{"compound": "atomic B adsorbate on the NiSi (111) facet terminated by both Ni and Si", "system": "axes b < a < c, 1.3 B atoms/nm², most stable site", "method": "rev-vdW-DF2", "B local vibrational mode (LVM) frequency, lowest of three, host frozen [cm⁻¹]": 310, "wavenumber ν̃ of the second highest of three localised boron vibrations in a static lattice [cm⁻¹]": 450, "wavenumber ν̃ of the highest of three localised boron vibrations in a static lattice [cm⁻¹]": 594}
{"compound": "single B atom inserted into amorphous Ta2N", "system": "in one cell, at the most stable site, with nearby atoms Ta 2.18, Ta 2.21, Ta 2.29, Ta 2.33, Ta 2.40, Ta 2.62 Å away", "method": "r²SCAN", "remark": "a learned potential made the glass", "ν_min of the three B modes (host fixed) [cm⁻¹]": 312, "frozen-host B vibrational frequency ν_2 (second of three in ascending order) [cm⁻¹]": 644, "wavenumber of the highest of three localised boron modes in a rigid host [cm⁻¹]": 711}
{"compound": "transition state for diffusion of B into the Si-terminated tetragonal MoSi2(112) surface", "system": "B at 1.2 at./nm², between its strongest binding sites 0 to 2.15 Å and 2.15 to 4.3 Å under the surface", "method": "rev-vdW-DF2", "frozen-host vibration frequency of the boron atom for the softer of its two modes transverse to the path [cm⁻¹]": 512, "frozen-host vibration frequency of the boron atom for the harder of its two modes transverse to the path [cm⁻¹]": 742}
{"compound": "subsurface interstitial B under the Ru(0001) surface", "system": "1.7 B atoms/nm², most stable site up to 2.15 Å deep", "method": "rev-vdW-DF2", "B local vibrational mode (LVM) frequency, lowest of three, host frozen [cm⁻¹]": 382, "wavenumber ν̃ of the second highest of three localised boron vibrations in a static lattice [cm⁻¹]": 466, "wavenumber ν̃ of the highest of three localised boron vibrations in a static lattice [cm⁻¹]": 696}
{"compound": "transition state for B diffusion into Mo(110)", "system": "B at 1.8 at./nm², between its strongest binding sites on the surface and within 2.15 Å below it", "method": "rev-vdW-DF2", "frozen-host vibration frequency of the boron atom for the softer of its two modes transverse to the path [cm⁻¹]": 496, "frozen-host vibration frequency of the boron atom for the harder of its two modes transverse to the path [cm⁻¹]": 621}
{"compound": "atomic B adsorbate on the CoSi (100) facet terminated by both Co and Si", "system": "1.3 B atoms per nm², energetically preferred site", "method": "rev-vdW-DF2", "remark": "run without spin, though it may be magnetic", "B local vibrational mode (LVM) frequency, lowest of three, host frozen [cm⁻¹]": 412, "wavenumber ν̃ of the second highest of three localised boron vibrations in a static lattice [cm⁻¹]": 490, "wavenumber ν̃ of the highest of three localised boron vibrations in a static lattice [cm⁻¹]": 764}
{"compound": "subsurface B interstitial in Ta(110)", "system": "1.6 B atoms/nm², lowest-energy site 2.15–4.3 Å below the surface", "method": "rev-vdW-DF2", "B local vibrational mode (LVM) frequency, lowest of three, host frozen [cm⁻¹]": 574, "wavenumber ν̃ of the second highest of three localised boron vibrations in a static lattice [cm⁻¹]": 584, "wavenumber ν̃ of the highest of three localised boron vibrations in a static lattice [cm⁻¹]": 815}
{"compound": "transition state for B diffusion into Rh(111)", "system": "B at 1.8 at./nm², between its strongest binding sites on the surface and within 2.15 Å below it", "method": "rev-vdW-DF2", "frozen-host vibration frequency of the boron atom for the softer of its two modes transverse to the path [cm⁻¹]": 502, "frozen-host vibration frequency of the boron atom for the harder of its two modes transverse to the path [cm⁻¹]": 712}